Simulation summary

intermetallic Nb2ReAl (Fm-3m), wavelength: 633, thickness: 10 / GGA-PBEsol / average 700–1350 nm optical absorption per particle volume for a small spherical nanoparticle in water: 4.2 μm² per μm³ / mean interband contribution to Im ε between 800 and 2500 nm: 42.5